an extra Zn atom in amorphous CaMgSi2O6, Fermi level at mid-gap by PBEsol on r2SCAN geometries (remark: not checked against measurements; a learned potential made the glass) => most stable charge state 2 e
an extra Ir atom in amorphous HfO2, Fermi level at mid-gap by HSE06 on r2SCAN geometries (remark: not checked against measurements; a learned potential made the glass) => most stable charge state 1 e
additional Ga atom dissolved in a-SiC:H (42% H), Fermi energy at midgap by r2SCAN+rVV10 on r2SCAN geometries (remark: not checked against measurements; the glass is a bond-switching model; no lower charge was tried) => most stable charge state 0.00 e
interstitial Sr atom in amorphous hydrogenated silicon nitride, a-SiN:H, containing 20 at.% H, Fermi energy at midgap by PBEsol on r2SCAN geometries (remark: not checked against measurements; the glass is a bond-switching model; no lower charge was tried; the guest binds to a flaw of the glass in some cells) => most stable charge state 0.00 e
an extra Sr atom in hydrogenated amorphous silicon carbonitride (SiCN:H) with 39% H, Fermi level at mid-gap by HSE06 on r2SCAN geometries (remark: not checked against measurements; the glass is a bond-switching model; no lower charge was tried) => most stable charge state 0.00 e
an extra Al atom in amorphous Y2O3, Fermi level at mid-gap by r2SCAN+rVV10 on r2SCAN geometries (remark: not checked against measurements; a learned potential made the glass) => most stable charge state 3 e
additional thallium atom in the amorphous InGaZnO4 matrix, Fermi energy at midgap by DD-PBE0 on r2SCAN geometries (remark: not checked against measurements; a learned potential made the glass; the cell was lower at charge +2, which isn't counted) => most stable charge state 3 e
Si in #227, Al_Si at a Lomer edge dislocation, Burgers vector 1/2⟨110⟩, line along ⟨110⟩, glide plane (001), core structure: 5/7 ring, one defect per 15.4 Å of line by HSE06 on r2SCAN geometries (remark: not checked against measurements; the crystal between the cell's cores is strongly sheared) => lowest-formation-energy charge state in the dislocation core, E_F at midgap -1 e, lowest-formation-energy charge state in the bulk crystal, E_F at midgap -1 e
SiC in #186, N_C at the C core of the basal-plane 90° Shockley partial dislocation, 4H polytype, Burgers vector 1/3⟨1-100⟩, line along ⟨11-20⟩, glide plane (0001), core structure: glide set, with the double-period reconstruction, one defect per 12.3 Å of line by HSE06 on r2SCAN geometries (remark: not checked against measurements) => lowest-formation-energy charge state in the dislocation core, E_F at midgap 1 e, lowest-formation-energy charge state in the bulk crystal, E_F at midgap 1 e, core-site defect level (+1/-1) above bulk E_v 1.87 eV
additional potassium atom in the amorphous In2O3 matrix, Fermi energy at midgap by HSE06 on r2SCAN geometries (remark: not checked against measurements; a learned potential made the glass) => most stable charge state 1 e
additional K atom dissolved in a-SiC:H (42% H), Fermi energy at midgap by DD-PBE0 on r2SCAN geometries (remark: not checked against measurements; the glass is a bond-switching model) => most stable charge state 1 e
an extra Mg atom in organosilicate glass (SiCOH) with CH2 as a quarter of its bridges, Fermi level at mid-gap by r2SCAN+rVV10 on r2SCAN geometries (remark: not checked against measurements; the glass is a bond-switching model; no lower charge was tried) => most stable charge state 0.00 e
additional magnesium atom in the amorphous In2O3 matrix, Fermi energy at midgap by DD-PBE0 on r2SCAN geometries (remark: not checked against measurements; a learned potential made the glass) => most stable charge state 2 e
an extra Ir atom in amorphous Al2O3, Fermi level at mid-gap by PBEsol on r2SCAN geometries (remark: not checked against measurements; a learned potential made the glass) => most stable charge state 1 e
additional lithium atom in the amorphous LaAlO3 matrix, Fermi energy at midgap by r²SCAN (remark: not checked against measurements; a learned potential made the glass) => most stable charge state 1 e
an extra Y atom in amorphous Al2O3, Fermi level at mid-gap by PBEsol on r2SCAN geometries (remark: not checked against measurements; a learned potential made the glass) => most stable charge state 3 e
single Mo impurity atom in glassy SiOₓ with x = 1.5, Fermi energy at midgap by DD-PBE0 on r2SCAN geometries (remark: not checked against measurements; the glass is a bond-switching model; no lower charge was tried) => most stable charge state 0.00 e
additional aluminum atom in the amorphous La2O3 matrix, Fermi energy at midgap by PBEsol on r2SCAN geometries (remark: not checked against measurements; a learned potential made the glass; this method may prefer other sites) => most stable charge state 3 e
an extra Al atom in amorphous SiO2 with one OH group to six Si, Fermi level at mid-gap by PBEsol on r2SCAN geometries (remark: not checked against measurements; the glass is a bond-switching model) => most stable charge state 1 e
additional potassium atom in the amorphous Nb2O5 matrix, Fermi energy at midgap by HSE06 on r2SCAN geometries (remark: not checked against measurements; a learned potential made the glass) => most stable charge state 1 e
an extra Al atom in amorphous SiO2 of ordinary density, built by bond switching, Fermi level at mid-gap by r2SCAN+rVV10 on r2SCAN geometries (remark: not checked against measurements; the glass is a bond-switching model) => most stable charge state 1 e
cadmium interstitial in hydrogenated SiCN glass, 39 at.% hydrogen, Fermi energy at midgap by r2SCAN+rVV10 on r2SCAN geometries (remark: not checked against measurements; the glass is a bond-switching model; no lower charge was tried) => most stable charge state 0.00 e
interstitial Ru in organosilicate glass (SiCOH) with a methyl-to-Si ratio of 1, Fermi energy at midgap by DD-PBE0 on r2SCAN geometries (remark: not checked against measurements; the glass is a bond-switching model; a higher charge may be more stable; this method may prefer other sites) => most stable charge state 1 e
additional silver atom in the amorphous Na2Si2O5 matrix, Fermi energy at midgap by r2SCAN+rVV10 on r2SCAN geometries (remark: not checked against measurements; a learned potential made the glass) => most stable charge state 1 e
added ruthenium atom in borosilicate glass with B:Si = 4:15, Fermi energy at midgap by DD-PBE0 on r2SCAN geometries (remark: not checked against measurements; the glass is a bond-switching model) => most stable charge state 1 e
ruthenium interstitial in hydrogenated SiCN glass, 39 at.% hydrogen, Fermi energy at midgap by HSE06 on r2SCAN geometries (remark: not checked against measurements; the glass is a bond-switching model) => most stable charge state 0.00 e
extra Cu atom in fluorosilicate glass (SiOF) with 7% F, Fermi energy at midgap by r²SCAN (remark: not checked against measurements; the glass is a bond-switching model) => most stable charge state 1 e
an extra Zn atom in amorphous SiO2 of ordinary density, built by bond switching, Fermi level at mid-gap by PBEsol on r2SCAN geometries (remark: not checked against measurements; the glass is a bond-switching model; no lower charge was tried) => most stable charge state 0.00 e
extra Zn atom in fluorosilicate glass (SiOF) with 7% F, Fermi energy at midgap by DD-PBE0 on r2SCAN geometries (remark: not checked against measurements; the glass is a bond-switching model; no lower charge was tried) => most stable charge state 0.00 e
additional copper atom in the amorphous Ga2O3 matrix, Fermi energy at midgap by HSE06 on r2SCAN geometries (remark: not checked against measurements; a learned potential made the glass) => most stable charge state 2 e
additional copper atom in the amorphous GeSe matrix, Fermi energy at midgap by r²SCAN (remark: not checked against measurements; a learned potential made the glass; no lower charge was tried) => most stable charge state -1 e
CdTe in F-43m, O on Te's site at the perfect screw dislocation, Burgers vector 1/2⟨110⟩, line along ⟨110⟩, core structure: shuffle set, in the middle of a six-membered ring, one defect per 18.5 Å of line by HSE06 on r2SCAN geometries (remark: not checked against measurements) => lowest-formation-energy charge state in the dislocation core, E_F at midgap 0.00 e, lowest-formation-energy charge state in the bulk crystal, E_F at midgap 0.00 e, core-site defect level (+2/0) above bulk E_v 0.31 eV